Computed values

Formula & Symmetry & Case & Theory & Remark & Result \\
\hline
CaMnB$_{4}$ & Cmmm, No. 65 & - & DFT-r2SCAN & - & resistivity–mean free path product along the worst axis 84.8 ×10⁻¹⁶ Ω m² \\
C$_{6}$H$_{16}$Ag$_{2}$Br$_{4}$N$_{2}$ & P2$_{1}$/c, No. 14 & - & r2SCAN+rVV10 & - & stiffness matrix element C$_{11}$ 19.0 GPa; stiffness matrix element C$_{12}$ 12.7 GPa; stiffness matrix element C$_{13}$ 12.1 GPa; stiffness matrix element C$_{22}$ 31.5 GPa; stiffness matrix element C$_{23}$ 15.2 GPa; stiffness matrix element C$_{33}$ 34.7 GPa \\
Ag$_{6}$AuZn$_{2}$ & C2/m, No. 12 & - & DFT-r2SCAN & - & formation energy from the elements -0.06 eV atom⁻¹ \\
Sr$_{4}$AsPBr$_{2}$ & P2/m, No. 10 & - & r2SCAN+rVV10 & - & effective mass of holes in the b direction 0.96 m₀; effective mass of holes in a direction inclined at 10° to [101] 4.4 m₀; effective mass of holes in a direction inclined at 10° to [10−1] 8.2 m₀ \\
Ti2Ru3Si & Cmmm & - & DFT-r2SCAN & - & average Bader charge of Ti 1.47 e; average Bader charge of Ru -1.10 e; average Bader charge of Si 0.36 e \\
CaYCu & I4mm & - & DFT-r2SCAN & - & magnetic moment per atom 0.14 Bohr magnetons per atom \\
C14H12O8Zn2 & I41/a & - & r2SCAN+rVV10 & - & CBM effective mass 4.90 m₀ \\
BaPrCuTe$_{3}$ & Cmcm, No. 63 & - & r2SCAN+rVV10 & - & occupation n_5p per Ba atom 6.0; DOS-weighted average of E − E$_{VBM}$ over occupied Ba 5p states -13.57 eV; occupation n_5d per Pr atom 2.0; occupation n_3d per Cu atom 9.8; DOS-weighted average of E − E$_{VBM}$ over occupied Cu 3d states -2.02 eV; occupation n_5s per Te atom 1.8 \\
CeCr$_{2}$Si$_{2}$C & P4/mmm, No. 123 & - & DFT-r2SCAN & - & absorptive part ε$_{2}$ of the interband dielectric function averaged from 800 to 2500 nm 32 \\
Sr$_{3}$Mg$_{3}$Ga$_{2}$ & Pnma, No. 62 & - & DFT-r2SCAN & - & average Bader charge of Sr 1.24 e; average Bader charge of Mg 0.59 e; average Bader charge of Ga -2.75 e \\
In$_{6}$GaSn$_{2}$ & C2/m, No. 12 & 119Sn Mössbauer spectrum & DFT-r2SCAN & - & δ$_{IS}$ (Sn, rel. to CaSnO$_{3}$ or SnO$_{2}$) 2.71 mm/s; electric quadrupole splitting at the tin nucleus -0.49 mm/s; Sn-site V$_{zz}$ 5.96 ×10²¹ V/m²; η$_{Q}$(Sn) 0.01 \\
La$_{2}$MgMoO$_{6}$ & P2$_{1}$/c, No. 14 & - & r2SCAN+U shifted to the HSE06 gap & - & theoretical absorption threshold measured from the band-gap energy 0.11 eV; direct absorption edge (α = 10 μm⁻¹) 3.91 eV; linear absorption coefficient (direct transitions, 589 nm) 2.3 per μm; η$_{max}$ of an ideal 0.5 μm thick solar cell (direct transitions only) 11.7 % \\
Sn$_{3}$VBr$_{8}$ & R-3m, No. 166 & - & r2SCAN+U+rVV10 shifted to the HSE06 gap & - & long-wavelength refractive index 2.22; optical permittivity ε$_{opt}$ 4.95; n at 589 nm 2.35; double refraction at long wavelengths 0.103; birefringence value (Δn) at λ = 589 nm 0.115; direct absorption edge (α = 1 μm⁻¹) 3.08 eV \\
Cs4MgCl6 & R-3c & - & r2SCAN+rVV10 & - & Mg-site V$_{zz}$ -0.01 ×10²¹ V/m²; η$_{Q}$(Mg) 0.00; size of the Mg NMR quadrupolar coupling C$_{Q}$ 0.047 MHz; highest zero-field quadrupole resonance frequency of the Mg nuclei 0.014 MHz; Cl-site V$_{zz}$ 4.63 ×10²¹ V/m²; η$_{Q}$(Cl) 0.19 \\
V3SeBr7 & Cm & - & r2SCAN+U+rVV10 & - & formation energy from the elements -0.98 eV atom⁻¹ \\
ScHfCo$_{4}$ & F-43m, No. 216 & - & DFT-r2SCAN & - & theoretical E$_{gap}$ with SO coupling 0.00 eV \\
ordered K$_{1.5}$Li$_{0.5}$TlI$_{3}$ & C2/m, No. 12 & - & r2SCAN+rVV10 & - & formation energy from the elements -1.28 eV atom⁻¹ \\
NbCr2P & Cmcm & - & DFT-r2SCAN & - & absorptive part ε$_{2}$ of the interband dielectric function averaged from 800 to 2500 nm 48 \\
Sr$_{2}$CaMoN$_{4}$ & Pmn2$_{1}$, No. 31 & - & DFT-r2SCAN & elastically unstable & ρ 4.14 g cm⁻³ \\
LuAuIn & P-62m & - & DFT-r2SCAN & - & theoretical energy band gap 0.00 eV \\
ScZrV$_{2}$Sb$_{2}$ & I4mm, No. 107 & - & DFT-r2SCAN & With all its spins parallel, the crystal lies 164 meV per spin above this order in r2SCAN, which is far less than in the model. So its spins don't follow the model, and none of these values can be relied on & T$_{N}$ 944 K; mean-field ordering temperature 1580 K; Curie–Weiss temperature -1890 K; magnon bandwidth 518 meV; maximum magnon velocity 160 km s⁻¹; slowest magnon speed 100 km s⁻¹ \\
AlNbO$_{4}$ & Pbcn, No. 60 & - & DFT-r2SCAN & - & electron effective mass along the c axis 0.92 m₀; electron effective mass along the a axis 1.5 m₀; electron mass parallel to the b-axis 1.9 m₀ \\
Y$_{6}$MnSn$_{2}$ & P-62m, No. 189 & - & DFT-r2SCAN & - & Mn-site V$_{zz}$ 3.95 ×10²¹ V/m²; η$_{Q}$(Mn) 0.00; size of the Mn NMR quadrupolar coupling C$_{Q}$ 31.5 MHz; highest zero-field quadrupole resonance frequency of the Mn nuclei 9.45 MHz; Sn-site V$_{zz}$ 4.77 ×10²¹ V/m²; η$_{Q}$(Sn) 0.00 \\
LaNi$_{2}$ & I4$_{1}$/amd, No. 141 & - & DFT-r2SCAN & - & logarithmic volume derivative of the magnetic moment 19.7; B 89.7 GPa \\